First-principles data

PBEsol on HSE06 geometries gives sodium on a lattice site (NaC) in diamond (C) (0 charge state, S = 3/2, nearly tetrahedral (Td) symmetry) a net spin on all the C atoms of 2.84 electrons and a net spin on all the Na atoms of 0.16 electrons.